Relaxed structures from a DFT study of Zr on Al's site next to interstitial H in Al2O3 (R-3c)

They can include metastable forms and reference structures, such as a clean host or a free molecule. Learned potentials proposed many of the starting structures, and made any amorphous part.

A periodic cell (Al75HO114Zr), relaxed in DD-r2SCAN (32.2% exact exchange):
191
Lattice="4.7188 10.8976 -4.2966 7.0782 -9.5354 -4.2966 -11.797 -1.3622 -4.2966" pbc="T T T"
O -0.724 -1.472 -11.815
O 1.629 0.11 -11.82
O -0.917 1.364 -11.814
Al -0.001 0.001 -10.983
Al 0.001 -2.719 -10.507
Al -2.361 1.359 -10.497
Al 2.356 1.362 -10.5
O -1.632 -5.329 -9.67
O -3.807 -4.089 -9.669
O 0.916 -4.08 -9.669
O -1.632 -2.834 -9.679
O 3.085 -2.82 -9.674
O -4.001 -1.256 -9.652
O 0.731 -1.253 -9.671
O 5.436 -1.26 -9.651
O -1.429 -0.004 -9.68
O 3.273 0 -9.665
O -3.99 1.249 -9.652
O 0.727 1.249 -9.666
O 5.441 1.246 -9.66
O -1.634 2.834 -9.669
O 3.085 2.832 -9.664
O -3.809 4.09 -9.679
O 0.915 4.069 -9.667
O -1.647 5.337 -9.67
Al -2.356 -1.361 -8.859
Al -4.722 2.727 -8.859
Al -4.725 -5.447 -8.83
Al 0.007 -5.44 -8.832
Al 2.364 -1.359 -8.832
Al 7.079 -1.361 -8.823
Al 0.001 2.717 -8.83
Al 4.72 2.722 -8.823
Al -2.371 6.812 -8.832
Al -4.726 -8.175 -8.352
Al -2.354 -4.097 -8.365
Al 2.367 -4.084 -8.361
Al 0.01 -0.007 -8.363
Al -2.354 4.096 -8.365
Al 2.364 4.081 -8.352
Al -4.726 8.179 -8.361
Al 4.725 -0.002 -8.345
Al 9.436 0.006 -8.345
Al -4.719 0 -8.231
O -5.682 -1.457 -7.562
O -2.976 -0.105 -7.562
O -5.5 1.562 -7.562
O -0.937 -9.537 -7.502
O -3.093 -8.283 -7.512
O -5.449 -6.709 -7.516
O -0.743 -6.682 -7.51
O -3.278 -5.456 -7.524
O 1.447 -5.448 -7.524
O -5.452 -4.22 -7.522
O -0.717 -4.202 -7.524
O 4 -4.191 -7.523
O -3.069 -2.629 -7.544
O 1.65 -2.619 -7.523
O 6.358 -2.613 -7.517
O -0.877 -1.387 -7.526
O 3.806 -1.363 -7.518
O 8.524 -1.358 -7.516
O 1.641 -0.114 -7.523
O 6.357 -0.108 -7.507
O -0.699 1.474 -7.522
O 3.999 1.469 -7.516
O 8.711 1.473 -7.507
O -3.268 2.743 -7.544
O 1.456 2.721 -7.515
O 6.165 2.721 -7.507
O -5.44 4.02 -7.526
O -0.715 3.975 -7.524
O 3.995 3.973 -7.517
O 8.71 3.974 -7.516
O 1.641 5.549 -7.512
O -7.801 5.564 -7.523
O -3.082 5.566 -7.524
O -5.636 6.824 -7.523
O -0.921 6.784 -7.51
O -3.085 8.064 -7.524
Al -7.089 -6.815 -6.686
Al -2.374 -6.811 -6.674
Al 2.356 -6.797 -6.665
Al -4.706 -2.779 -6.698
Al 0.029 -2.747 -6.687
Al 4.721 -2.725 -6.686
Al 9.44 -2.714 -6.686
Al -7.132 1.377 -6.698
Al -2.32 1.4 -6.698
Al 2.368 1.354 -6.686
Al 0.006 5.436 -6.674
Al 4.718 5.447 -6.686
Al -4.714 5.485 -6.687
Al -2.371 9.525 -6.665
Al 7.078 1.362 -6.635
H -4.719 0 -6.441
Al -7.146 -1.41 -6.257
Al -2.285 -1.398 -6.257
Al -4.726 2.806 -6.257
Al 2.359 -9.536 -6.186
Al -4.73 -5.485 -6.208
Al -0.004 -5.453 -6.203
Al 4.72 -5.446 -6.204
Al 2.363 -1.367 -6.211
Al 7.076 -1.36 -6.201
Al 0.036 2.733 -6.208
Al 4.722 2.724 -6.201
Al -9.464 2.751 -6.208
Al -2.354 6.809 -6.203
Al 2.361 6.807 -6.204
Al 7.072 6.809 -6.211
O 3.077 -8.061 -5.364
O 0.909 -6.803 -5.355
O 5.629 -6.813 -5.368
O -1.637 -5.567 -5.368
O 3.083 -5.56 -5.368
O 7.785 -5.552 -5.371
O -4.006 -4.056 -5.357
O -8.723 -3.979 -5.373
O 0.734 -3.987 -5.377
O 5.437 -3.979 -5.369
O -1.416 -2.751 -5.38
O -6.156 -2.715 -5.367
O 3.268 -2.732 -5.374
O -3.86 -1.698 -5.366
O -8.753 -1.485 -5.38
O 0.728 -1.478 -5.373
O 5.429 -1.486 -5.384
O -6.619 0.104 -5.366
O -1.65 0.112 -5.367
O 3.081 0.105 -5.382
O -8.588 1.409 -5.357
O 0.92 1.353 -5.373
O 5.631 1.368 -5.355
O -3.678 1.593 -5.366
O -6.351 2.602 -5.367
O -1.564 2.645 -5.357
O 3.081 2.616 -5.372
O -3.988 4.235 -5.38
O 0.737 4.206 -5.371
O 5.436 4.213 -5.384
O -1.439 5.452 -5.368
O 3.273 5.453 -5.369
O 0.723 6.704 -5.368
O 5.438 6.708 -5.374
O 3.081 8.283 -5.368
O 0.918 9.538 -5.364
Zr -4.719 0 -4.731
Al 4.718 -0.005 -4.562
Al 4.716 -8.174 -4.527
Al -2.353 -4.101 -4.536
Al 2.36 -4.093 -4.535
Al -9.454 0.001 -4.536
Al 0.004 -0.011 -4.536
Al -2.351 4.1 -4.536
Al 2.364 4.091 -4.534
Al 4.713 8.175 -4.535
Al -0.002 -2.733 -4.064
Al 4.708 -2.73 -4.066
Al 2.348 1.362 -4.069
Al 0.002 5.455 -4.055
Al 4.719 5.46 -4.066
Al 2.354 -6.816 -4.048
Al -4.702 -2.811 -4.034
Al -7.162 1.39 -4.034
Al -2.293 1.42 -4.034
O 1.636 -5.34 -3.222
O -0.91 -4.094 -3.226
O 3.8 -4.089 -3.226
O -3.07 -2.854 -3.205
O 1.626 -2.845 -3.226
O -5.438 -1.329 -3.174
O -0.723 -1.255 -3.227
O 3.956 -1.273 -3.23
O -3.209 0.041 -3.174
O 1.438 -0.004 -3.228
O 3.976 1.247 -3.247
O -5.51 1.287 -3.174
O -0.696 1.259 -3.214
O 1.633 2.841 -3.228
O -3.072 2.854 -3.205
O -0.908 4.095 -3.215
O 3.79 4.106 -3.225
O 1.633 5.349 -3.219
Al -2.345 -1.367 -2.369
Al 2.325 -1.377 -2.391
Al 0.007 2.736 -2.378
Al -0.002 0.005 -1.907
O 0.899 -1.367 -1.08
O -1.627 -0.111 -1.058
O 0.716 1.476 -1.072

A periodic cell (Al75HO114Zr, charge -1, net moment 1 μB), relaxed in DD-r2SCAN (32.2% exact exchange):
191
Lattice="4.7188 10.8976 -4.2966 7.0782 -9.5354 -4.2966 -11.797 -1.3622 -4.2966" pbc="T T T"
O -0.724 -1.475 -11.812
O 1.624 0.109 -11.819
O -0.918 1.365 -11.812
Al -0.003 0.001 -10.982
Al 0.004 -2.72 -10.507
Al -2.364 1.358 -10.494
Al 2.356 1.362 -10.503
O -1.637 -5.324 -9.672
O -3.81 -4.092 -9.673
O 0.914 -4.077 -9.666
O -1.63 -2.834 -9.685
O 3.085 -2.819 -9.673
O -4 -1.261 -9.651
O 0.733 -1.254 -9.67
O -1.424 -0.006 -9.683
O 3.27 0 -9.662
O 0.728 1.248 -9.665
O -1.63 2.834 -9.673
O 3.085 2.832 -9.663
O -3.81 4.093 -9.685
O 0.917 4.064 -9.67
O -1.649 5.333 -9.672
O 5.43 -1.265 -9.638
O 5.44 1.243 -9.648
O -3.988 1.253 -9.65
Al -2.359 -1.363 -8.86
Al -4.72 2.728 -8.858
Al -4.73 -5.447 -8.831
Al 0.003 -5.443 -8.831
Al 2.365 -1.359 -8.83
Al 7.077 -1.358 -8.82
Al 0.002 2.716 -8.831
Al 4.721 2.72 -8.82
Al -2.368 6.812 -8.831
Al -4.728 -8.176 -8.355
Al -2.354 -4.1 -8.37
Al 2.368 -4.087 -8.362
Al 0.007 -0.009 -8.361
Al -2.352 4.098 -8.37
Al 2.365 4.082 -8.355
Al -4.727 8.179 -8.361
Al 4.728 -0.001 -8.342
Al 9.432 0.008 -8.341
Al -4.721 0.003 -8.148
O -3.061 -2.638 -7.564
O -5.694 -1.484 -7.576
O -2.947 -0.106 -7.572
O -5.519 1.594 -7.58
O -3.262 2.751 -7.566
O -0.947 -9.535 -7.496
O -3.101 -8.284 -7.508
O -5.452 -6.711 -7.517
O -0.742 -6.686 -7.512
O -3.277 -5.462 -7.53
O 1.448 -5.447 -7.519
O -5.45 -4.224 -7.524
O -0.717 -4.205 -7.525
O 3.999 -4.189 -7.524
O 1.651 -2.62 -7.521
O 6.357 -2.615 -7.516
O -0.868 -1.393 -7.526
O 3.804 -1.362 -7.516
O 8.524 -1.36 -7.515
O 1.64 -0.114 -7.522
O 6.356 -0.109 -7.498
O -0.693 1.478 -7.523
O 3.997 1.469 -7.514
O 8.71 1.473 -7.499
O 1.459 2.722 -7.516
O 6.164 2.721 -7.498
O -5.438 4.029 -7.527
O -0.71 3.981 -7.531
O 3.993 3.973 -7.516
O 8.71 3.976 -7.516
O 1.644 5.548 -7.511
O -7.801 5.562 -7.524
O -3.079 5.568 -7.525
O -5.636 6.823 -7.521
O -0.918 6.792 -7.512
O -3.091 8.063 -7.518
Al -7.091 -6.815 -6.687
Al -2.37 -6.815 -6.68
Al 2.352 -6.805 -6.664
Al -4.7 -2.777 -6.696
Al 0.029 -2.75 -6.686
Al 4.72 -2.725 -6.685
Al 9.439 -2.712 -6.687
Al -7.134 1.372 -6.683
Al -2.317 1.412 -6.697
Al 2.369 1.353 -6.684
Al 0.006 5.444 -6.68
Al 4.717 5.447 -6.685
Al -4.712 5.479 -6.686
Al -2.372 9.528 -6.665
Al 7.077 1.362 -6.606
H -4.739 0.014 -6.475
Al -2.291 -1.403 -6.256
Al 2.36 -9.54 -6.199
Al -4.73 -5.489 -6.209
Al -0.004 -5.457 -6.204
Al 4.717 -5.448 -6.207
Al -7.125 -1.395 -6.232
Al 2.362 -1.367 -6.209
Al 7.074 -1.357 -6.197
Al 0.045 2.738 -6.208
Al 4.724 2.723 -6.196
Al -9.472 2.755 -6.209
Al -4.729 2.784 -6.248
Al -2.353 6.813 -6.205
Al 2.359 6.81 -6.207
Al 7.071 6.812 -6.211
O 3.072 -8.059 -5.351
O 5.625 -6.815 -5.369
O -1.638 -5.567 -5.369
O 3.082 -5.56 -5.367
O 7.775 -5.55 -5.375
O -4.007 -4.08 -5.355
O -8.725 -3.982 -5.369
O 0.736 -3.989 -5.377
O 5.433 -3.981 -5.37
O -1.407 -2.757 -5.382
O -6.165 -2.733 -5.367
O 3.266 -2.733 -5.374
O -3.848 -1.747 -5.41
O -8.761 -1.492 -5.378
O 0.73 -1.478 -5.37
O 5.424 -1.49 -5.387
O -6.683 0.122 -5.374
O -1.647 0.105 -5.363
O 3.08 0.103 -5.383
O -8.619 1.428 -5.352
O 0.923 1.352 -5.375
O 5.626 1.369 -5.351
O -3.623 1.639 -5.403
O -6.364 2.621 -5.369
O 3.079 2.619 -5.374
O -1.532 2.659 -5.354
O -3.99 4.24 -5.382
O 0.743 4.214 -5.374
O 5.434 4.221 -5.389
O -1.439 5.453 -5.37
O 3.272 5.456 -5.369
O 0.722 6.707 -5.368
O 5.437 6.71 -5.375
O 3.081 8.28 -5.367
O 0.919 9.536 -5.35
O 0.906 -6.797 -5.343
Zr -4.694 0.012 -4.723
Al 4.717 -0.002 -4.553
Al 4.712 -8.177 -4.525
Al -2.362 -4.097 -4.541
Al 2.361 -4.094 -4.534
Al -9.448 0.005 -4.54
Al -0.001 -0.008 -4.533
Al -2.35 4.091 -4.543
Al 2.366 4.093 -4.533
Al 4.711 8.174 -4.534
Al -0.002 -2.734 -4.064
Al 4.708 -2.724 -4.063
Al 2.348 1.362 -4.068
Al 0 5.456 -4.059
Al 4.722 5.456 -4.063
Al 2.353 -6.82 -4.046
Al -4.707 -2.777 -4.048
Al -7.14 1.378 -4.048
Al -2.318 1.409 -4.037
O 3.97 1.248 -3.257
O 1.636 -5.338 -3.221
O -0.91 -4.094 -3.226
O 3.8 -4.088 -3.228
O -3.071 -2.853 -3.207
O 1.627 -2.843 -3.225
O -0.72 -1.259 -3.222
O 3.952 -1.273 -3.226
O 1.436 -0.002 -3.226
O -0.702 1.258 -3.216
O 1.625 2.843 -3.234
O -3.075 2.858 -3.204
O -0.91 4.099 -3.214
O 3.784 4.106 -3.226
O 1.63 5.351 -3.22
O -5.455 -1.335 -3.147
O -3.182 0.047 -3.123
O -5.527 1.292 -3.142
Al -2.347 -1.366 -2.365
Al 2.331 -1.371 -2.388
Al 0.001 2.733 -2.382
Al -0.004 0.004 -1.905
O 0.896 -1.37 -1.079
O 0.714 1.476 -1.072
O -1.618 -0.115 -1.04

A periodic cell (Al75HO114Zr, charge +2), relaxed in r2SCAN:
191
Lattice="4.7594 10.9914 -4.332 7.1392 -9.6175 -4.332 -11.8986 -1.3739 -4.332" pbc="T T T"
O -0.707 -1.487 -11.902
O 1.659 0.109 -11.906
O -0.931 1.359 -11.912
Al 0.009 -0.002 -11.067
Al 0.01 -2.747 -10.583
Al -2.373 1.372 -10.582
Al 2.358 1.39 -10.586
O -1.655 -5.383 -9.754
O -3.834 -4.136 -9.75
O 0.928 -4.122 -9.752
O -1.644 -2.864 -9.765
O -1.456 -0.009 -9.753
O -4.031 1.262 -9.752
O -1.652 2.863 -9.752
O -3.836 4.13 -9.751
O 0.914 4.099 -9.751
O 3.111 -2.856 -9.747
O -4.032 -1.254 -9.743
O 0.74 -1.264 -9.746
O 3.318 -0.011 -9.738
O 0.728 1.256 -9.743
O 5.459 1.256 -9.698
O 3.103 2.862 -9.741
O -1.639 5.402 -9.744
Al -2.334 6.955 -8.955
Al -4.771 -5.5 -8.927
Al 0.001 -5.485 -8.908
Al -2.377 -1.389 -8.926
Al 2.379 -1.382 -8.899
Al -0.006 2.737 -8.906
Al -4.752 2.752 -8.915
Al 4.744 2.776 -8.888
Al 7.13 -1.375 -8.676
Al -4.77 -8.257 -8.424
Al -2.376 -4.141 -8.426
Al 2.382 -4.128 -8.426
Al -4.754 0.007 -8.43
Al 0.012 -0.007 -8.429
Al 9.57 -0.009 -8.385
Al 4.731 0.055 -8.373
Al -2.384 4.141 -8.437
Al 2.374 4.127 -8.422
Al -4.755 8.243 -8.432
O -0.94 -9.599 -7.575
O -3.124 -8.356 -7.575
O -5.514 -6.78 -7.596
O -0.747 -6.739 -7.57
O -3.313 -5.517 -7.589
O 1.454 -5.494 -7.587
O -5.487 -4.251 -7.596
O -0.723 -4.237 -7.587
O 4.033 -4.239 -7.589
O -3.099 -2.671 -7.627
O 6.417 -2.656 -7.553
O 1.672 -2.638 -7.585
O -0.892 -1.394 -7.596
O 3.868 -1.374 -7.603
O 8.602 -1.357 -7.555
O -5.678 -1.346 -7.578
O -3.09 -0.104 -7.597
O 1.662 -0.113 -7.586
O 6.384 -0.113 -7.551
O -5.495 1.478 -7.559
O -0.718 1.476 -7.585
O 4.012 1.51 -7.563
O 8.771 1.457 -7.604
O -3.301 2.758 -7.598
O 1.451 2.758 -7.571
O 6.208 2.752 -7.576
O -5.489 4.013 -7.584
O -0.737 3.992 -7.585
O 4.025 4.023 -7.574
O 8.782 3.995 -7.577
O -7.862 5.609 -7.585
O -3.097 5.619 -7.58
O 1.651 5.62 -7.569
O -0.86 6.841 -7.58
O -5.671 6.871 -7.585
O -3.088 8.135 -7.579
Al -7.187 1.39 -6.759
Al -2.363 1.388 -6.766
Al -4.764 5.499 -6.751
Al 0.017 8.225 -6.829
Al -7.166 -6.881 -6.745
Al -2.388 -6.871 -6.733
Al 2.367 -6.847 -6.736
Al -4.781 -2.762 -6.72
Al 0.036 -2.775 -6.748
Al 4.744 -2.76 -6.729
Al 9.534 -2.749 -6.733
Al 2.369 1.38 -6.734
Al 7.133 1.39 -6.732
Al 0.007 5.41 -6.738
Al 4.783 5.491 -6.741
Al -2.472 9.643 -6.717
Al -4.789 -5.595 -6.33
Al -0.01 -5.495 -6.251
Al 4.753 -5.505 -6.251
Al -7.22 -1.412 -6.321
Al -2.272 -1.407 -6.331
Al 2.381 -1.368 -6.254
Al 0.005 2.733 -6.255
Al -9.543 2.758 -6.252
Al -4.773 2.782 -6.28
Al -2.423 6.807 -6.269
Al 7.146 6.881 -6.254
Al 2.328 -9.546 -6.209
Al 4.748 2.758 -6.244
Al 2.456 6.866 -6.245
Al 7.137 -1.377 -6.144
O -3.847 -1.653 -5.558
O -6.251 -2.707 -5.518
O 0.702 6.895 -5.505
O -1.52 8.285 -5.504
O 0.819 9.524 -5.495
O 3.102 -8.129 -5.397
O 0.915 -6.859 -5.402
O 5.671 -6.883 -5.414
O -1.661 -5.599 -5.405
O 3.108 -5.612 -5.415
O 7.849 -5.606 -5.424
O -4.03 -4.149 -5.435
O -8.784 -3.998 -5.419
O 0.744 -4.018 -5.42
O 5.48 -4.013 -5.422
O -1.426 -2.773 -5.417
O 3.303 -2.748 -5.427
O -8.824 -1.484 -5.422
O 0.735 -1.488 -5.422
O 5.482 -1.483 -5.399
O -6.591 0.113 -5.444
O -1.651 0.106 -5.415
O 3.104 0.119 -5.434
O -8.641 1.404 -5.407
O -3.793 1.447 -5.439
O 0.918 1.375 -5.413
O 5.679 1.382 -5.419
O -6.417 2.629 -5.41
O -1.63 2.641 -5.41
O 3.096 2.649 -5.411
O -4.029 4.243 -5.424
O 5.489 4.235 -5.407
O 0.728 4.263 -5.412
O -1.443 5.488 -5.407
O 3.305 5.498 -5.407
O 5.493 6.758 -5.416
O 3.116 8.366 -5.386
H -4.628 -4.015 -4.668
Zr -4.762 -0.207 -4.731
Al 4.753 -8.245 -4.564
Al -2.356 -4.104 -4.551
Al 2.389 -4.126 -4.576
Al -9.533 0.005 -4.576
Al 0.006 -0.007 -4.577
Al 4.745 0.018 -4.591
Al -2.393 4.111 -4.573
Al 2.382 4.127 -4.567
Al 4.783 8.239 -4.564
Al 2.373 -6.866 -4.082
Al 0.023 -2.753 -4.105
Al 4.753 -2.746 -4.085
Al -7.19 1.419 -4.074
Al -2.344 1.396 -4.08
Al 2.362 1.383 -4.096
Al -0.035 5.455 -4.058
Al 4.762 5.5 -4.091
O 3.838 -4.121 -3.252
O 1.653 -2.864 -3.253
O -0.705 -1.267 -3.254
O 3.992 -1.254 -3.29
O 1.452 0.005 -3.253
O 4.006 1.27 -3.274
O -3.119 2.852 -3.251
O 1.636 2.874 -3.253
O 3.82 4.139 -3.251
O 1.632 5.414 -3.275
O 1.659 -5.383 -3.246
O -0.91 -4.116 -3.241
O -3.079 -2.841 -3.195
O -3.268 0.009 -3.192
O -5.544 1.279 -3.195
O -0.724 1.255 -3.238
O -0.936 4.103 -3.242
O -5.539 -1.284 -3.113
Al 2.356 -1.381 -2.417
Al -2.298 -1.349 -2.395
Al -0.004 2.742 -2.398
Al 0.017 0.005 -1.92
O 0.914 -1.378 -1.085
O -1.665 -0.132 -1.07
O 0.718 1.485 -1.077

A periodic cell (Al75HO114Zr, charge -1, net moment 1 μB), relaxed in r2SCAN:
191
Lattice="4.7594 10.9914 -4.332 7.1392 -9.6175 -4.332 -11.8986 -1.3739 -4.332" pbc="T T T"
O -0.73 -1.488 -11.91
O 1.638 0.11 -11.916
O -0.926 1.377 -11.909
Al -0.003 0.001 -11.075
Al 0.004 -2.743 -10.592
Al -2.384 1.37 -10.579
Al 2.376 1.374 -10.587
O -1.652 -5.369 -9.751
O -3.843 -4.127 -9.753
O -1.644 -2.858 -9.764
O 3.112 -2.845 -9.752
O -1.436 -0.006 -9.763
O -1.644 2.858 -9.753
O -3.843 4.128 -9.765
O -1.663 5.378 -9.751
O 0.922 -4.112 -9.745
O -4.035 -1.272 -9.731
O 0.739 -1.265 -9.75
O 5.477 -1.275 -9.718
O 3.298 0 -9.742
O -4.022 1.264 -9.729
O 0.734 1.258 -9.744
O 5.487 1.254 -9.728
O 3.111 2.856 -9.742
O 0.925 4.099 -9.749
Al -4.771 -5.493 -8.906
Al 0.002 -5.489 -8.906
Al -2.38 -1.374 -8.935
Al 2.386 -1.371 -8.905
Al 7.138 -1.369 -8.895
Al 0.002 2.74 -8.906
Al 4.762 2.743 -8.895
Al -4.761 2.751 -8.932
Al -2.388 6.87 -8.905
Al -4.769 -8.247 -8.422
Al -2.375 -4.135 -8.437
Al 2.388 -4.123 -8.429
Al 0.008 -0.01 -8.428
Al 4.769 -0.001 -8.409
Al 9.513 0.009 -8.408
Al -2.373 4.133 -8.436
Al 2.386 4.117 -8.422
Al -4.768 8.25 -8.428
Al -4.762 0.003 -8.211
O -0.955 -9.617 -7.558
O -3.128 -8.356 -7.57
O -5.499 -6.769 -7.579
O -0.748 -6.744 -7.574
O -3.305 -5.509 -7.592
O 1.46 -5.494 -7.581
O -5.497 -4.26 -7.586
O -0.723 -4.241 -7.587
O 4.034 -4.226 -7.586
O -3.088 -2.66 -7.626
O 1.665 -2.643 -7.583
O 6.412 -2.637 -7.578
O -5.743 -1.496 -7.638
O -0.876 -1.405 -7.587
O 3.836 -1.374 -7.578
O 8.597 -1.372 -7.577
O -2.972 -0.107 -7.634
O 1.654 -0.116 -7.584
O 6.411 -0.11 -7.56
O -0.699 1.49 -7.586
O 4.031 1.482 -7.576
O 8.785 1.486 -7.561
O -5.567 1.607 -7.642
O 1.472 2.746 -7.577
O 6.217 2.744 -7.56
O -3.29 2.774 -7.628
O -0.716 4.015 -7.593
O 4.028 4.007 -7.578
O 8.785 4.01 -7.578
O -5.485 4.062 -7.588
O -7.868 5.61 -7.586
O -3.105 5.615 -7.586
O 1.658 5.597 -7.573
O -5.685 6.882 -7.582
O -0.926 6.852 -7.574
O -3.118 8.132 -7.58
Al -4.741 -2.8 -6.753
Al -2.336 1.424 -6.754
Al -7.152 -6.874 -6.744
Al -2.39 -6.873 -6.737
Al 2.372 -6.863 -6.721
Al 0.029 -2.773 -6.743
Al 4.76 -2.749 -6.742
Al 9.52 -2.735 -6.744
Al -7.196 1.384 -6.739
Al 2.389 1.364 -6.741
Al 7.138 1.373 -6.661
Al -4.753 5.525 -6.743
Al 0.006 5.491 -6.738
Al 4.757 5.494 -6.742
Al -2.394 9.61 -6.722
H -4.781 0.016 -6.529
Al 2.38 -9.622 -6.252
Al -4.77 -5.536 -6.258
Al -0.004 -5.504 -6.253
Al 4.757 -5.495 -6.257
Al -7.184 -1.407 -6.279
Al -2.31 -1.414 -6.305
Al 2.383 -1.379 -6.258
Al -9.553 2.779 -6.258
Al -4.771 2.804 -6.295
Al 0.046 2.762 -6.257
Al -2.373 6.872 -6.253
Al 2.379 6.868 -6.256
Al 7.132 6.871 -6.26
Al 7.135 -1.369 -6.246
Al 4.764 2.747 -6.245
O -3.883 -1.759 -5.456
O 3.099 -8.129 -5.396
O 0.914 -6.856 -5.387
O 5.674 -6.874 -5.413
O -1.652 -5.615 -5.413
O 3.108 -5.608 -5.411
O 7.841 -5.598 -5.419
O -4.041 -4.114 -5.4
O -8.8 -4.017 -5.413
O 0.742 -4.023 -5.421
O 5.48 -4.015 -5.414
O -6.218 -2.757 -5.411
O -1.42 -2.78 -5.425
O 3.294 -2.756 -5.418
O -8.836 -1.505 -5.422
O 0.736 -1.491 -5.413
O 5.47 -1.502 -5.431
O -6.739 0.124 -5.418
O -1.659 0.106 -5.407
O 3.107 0.104 -5.427
O -8.693 1.44 -5.397
O 0.932 1.364 -5.419
O 5.674 1.381 -5.396
O -3.652 1.649 -5.446
O -6.422 2.645 -5.414
O 3.105 2.641 -5.419
O -1.546 2.682 -5.399
O -4.025 4.275 -5.425
O 0.749 4.25 -5.418
O 5.481 4.257 -5.433
O -1.452 5.5 -5.415
O 3.3 5.503 -5.413
O 0.728 6.764 -5.412
O 5.484 6.768 -5.419
O 3.107 8.352 -5.411
O 0.926 9.618 -5.396
Zr -4.735 0.013 -4.766
Al 4.753 -8.247 -4.565
Al -2.382 -4.133 -4.58
Al 2.381 -4.13 -4.573
Al -9.53 0.006 -4.579
Al -0.001 -0.008 -4.572
Al 4.759 -0.002 -4.592
Al -2.37 4.126 -4.583
Al 2.387 4.128 -4.572
Al 4.752 8.245 -4.573
Al 2.373 -6.879 -4.077
Al -4.748 -2.797 -4.079
Al -0.002 -2.757 -4.095
Al 4.748 -2.747 -4.094
Al -7.199 1.39 -4.08
Al -2.341 1.418 -4.068
Al 2.369 1.374 -4.099
Al 0 5.503 -4.09
Al 4.763 5.503 -4.094
O -0.918 -4.129 -3.253
O 3.833 -4.123 -3.254
O 1.641 -2.868 -3.251
O 3.987 -1.284 -3.252
O 1.449 -0.002 -3.253
O 4.005 1.259 -3.283
O 1.639 2.868 -3.261
O 3.816 4.142 -3.252
O 1.65 -5.384 -3.248
O -3.098 -2.877 -3.233
O -5.504 -1.344 -3.174
O -0.726 -1.27 -3.248
O -5.573 1.303 -3.17
O -0.708 1.269 -3.242
O -3.101 2.882 -3.231
O -0.918 4.134 -3.241
O 1.644 5.397 -3.246
O -3.21 0.046 -3.15
Al -2.367 -1.379 -2.387
Al 2.351 -1.383 -2.409
Al 0.001 2.756 -2.404
Al -0.004 0.004 -1.919
O 0.904 -1.382 -1.088
O 0.72 1.489 -1.081
O -1.632 -0.116 -1.048
